Calculated properties

hybrid DFT (HSE06) predicts that titanium niobium vanadium silicide (Ti$_2$NbVSi$_4$) in Pmmm has a density of states within about 0.4 eV of the Fermi level of 0.374 states/eV per atom. hybrid DFT (HSE06) gives barium gallium germanide (Ba$_2$Ga$_3$Ge) in P6/mmm a density of states within about 0.4 eV of the Fermi level of 0.355 states/eV per atom, a highest zone-centre vibration of the computed cell of 234.6 cm⁻¹ and an energy of mixing from BaGa2 and BaGe2 in the P6/mmm structure of -72.42 meV/atom. r2SCAN+rVV10 predicts that Pb substituting for Si (next to 6 Hf and 2 Si) in HfSi2 in C2/c (1 in 20) has a density of states within about 0.4 eV of the Fermi level of 0.256 states/eV per atom. DFT (r2SCAN) gives Zr5CN4 in Immm a density of states within about 0.4 eV of the Fermi level of 0.299 states/eV per atom. optPBE-vdW predicts that an aluminum-for-cobalt substitution ($\mathrm{Al_{Co}}$) in La-Co-Bi compound La$_3$CoBi in R-3m (1 in 7) has a density of states within about 0.4 eV of the Fermi level of 0.953 states/eV per atom. hybrid DFT (HSE06) gives the Ca-Mg-Ag compound Ca$_4$MgAg$_3$ in P4/mmm a density of states within about 0.4 eV of the Fermi level of 0.633 states/eV per atom. DFT (r2SCAN) predicts that an iron-for-chromium substitution ($\mathrm{Fe_{Cr}}$) in Nb-Cr-Pt compound NbCrPt$_6$ in P4/mmm (1 in 4) has a density of states within about 0.4 eV of the Fermi level of 0.664 states/eV per atom, a spin polarisation near the Fermi level of 22.42 %, a net spin moment of the cell of 16.18 μB and a largest spin moment on one atom of 3.647 μB. DFT (r2SCAN) gives a neutral calcium-on-tin antisite defect ($\mathrm{Ca_{Sn}}$) in Ca-Ni-Sn compound Ca$_3$Ni$_4$Sn$_4$ in I-43m (33-atom cell) a density of states within about 0.4 eV of the Fermi level of 0.584 states/eV per atom.